First-principles data

As at infinite dilution in MoTiN2 (Pmmn) was studied in r2SCAN meta-GGA, where its ΔH_sol(As on N site) equals 4.79 eV, its heat of solution of arsenic on the nitrogen sublattice at the solubility limit equals 5.50 eV and its volume change per As atom substituting for N equals 14.0 Å^3.
A (101) slab of SnLi2SiS4 (I-42m) was studied in r2SCAN+rVV10, where its surface formation energy equals 0.41 J m-2.
Within NEVPT2, TaZn2N3 (Cmc21) is found to have a Co²⁺ ⁴A_2 → ⁴T_1(F) transition energy of 0.989 eV and a d–d excitation energy to the ⁴T_1(P) state of Co(II) of 2.50 eV.
Within HSE06+D3, selenium hexafluoride (R-3) is found to have a calculated direct gap E_g^dir of 7.53 eV, a mass density of 3.12 g/cm³ and a decomposition energy (negative if stable) of -452 meV atom⁻¹.
Within r2SCAN+rVV10, BeHg3Te4 (P-43m) is found to have a lowest formation energy of an A_B + B_A antisite defect pair of 0.02 eV.
Within RPBE, a (110) slab of full-Heusler GaMnCo2 is found to have a RPBE E_ads(H2S, molecular) of -0.74 eV.
Within HSE06 hybrid DFT, ZnCu2SiSe3S (Pc) is found to have a magnetization M of 0.00 Bohr magnetons per atom.
The (114) surface of TaCu (P4/nmm) was studied in r2SCAN+rVV10, where its vacuum work function equals 4.37 eV.